First-principles data

Formula  Symmetry  Case  Method  Remark  Calculated band gap E_g [eV]  experimental value
Mg2V2IBr7  Cm  -  evGW@r²SCAN  not the ground state  4.7  -
YZnPO  R-3m  +4.5% shear, axes [1-100] and [11-20]  DFT-HSE06  -  1.7  -
nickel(II) tungstate  P-1  -  HISS  not the ground state  4.5  NiWO4 (wolframite, P2/c): band gap 2.97 eV
Mg3STe2  P-3m1  under biaxial strain of +2% in the (10-10) plane, other dimensions fixed  DD-r²SCANH  -  1.5  -
Ba2Mg2Sb2O  P63/mmc  -  DFT-PBEsol  -  0.8  -
BaMgSO  Cmcm  -  DFT-PBEsol  -  2.4  -
cristobalite-type boron arsenate  -  under biaxial strain of +2.4% in the (110) plane, other dimensions fixed  RS-DDH  -  8.2  -
Tl2Sn2S3  C2/m  -  DFT-HSE06  -  0.6  -
V2Ru  P-3m1  -  HISS+SOC  -  0.0  -
Sn3S4Se2  P3m1  -  HISS  -  1.8  -
Hf3Zn2In  P4/mmm  under uniaxial strain of +1% in the [001] direction  DFT-HSE06  -  0.0  -
HfSnS2Te2  P-3m1  -  rVV10+SOC  -  0.0  -
CuGa3As2Se2  P-4m2  at 1.5 GPa  DFT-PBEsol  -  0.0  -
TaMn4Os  F-43m  -  WC  -  0.0  -
Ag2Cu3Al2  C2/m  under uniaxial strain of -3% in the [001] direction  HSE12  -  0.0  -
SrMg3S4  P4/mmm  -  DFT-HSE06  -  3.2  -